Calculated properties

Gd0.25Y1.75Ti2O7 [Fd-3m], random mixed crystal; DFT (r2SCAN); mixing energy 0.0 meV/atom; interaction parameter 0.002 eV per shared site; net spin moment 0.00 μB/atom; density 5.18 g/cm³; volume above Vegard's law 0.0 %